At the r²SCAN level, La4PtAg3 in P4/mmm, No. 123 shows an elastic shear modulus of 16.0 GPa, a Young's modulus E of 44.2 GPa, a Poisson coefficient of 0.38, a mass per unit volume of 8.30 g cm⁻³, a bulk modulus B of 61.5 GPa and a universal elastic anisotropy index of 0.10.

According to r²SCAN, Ac3NpP2N8 in P-3m1, No. 164 has an elastic shear modulus of 40.5 GPa, a Young's modulus E of 112 GPa, a Poisson coefficient of 0.38, a mass per unit volume of 8.82 g cm⁻³, a bulk modulus B of 152 GPa and a universal elastic anisotropy index of 5.0.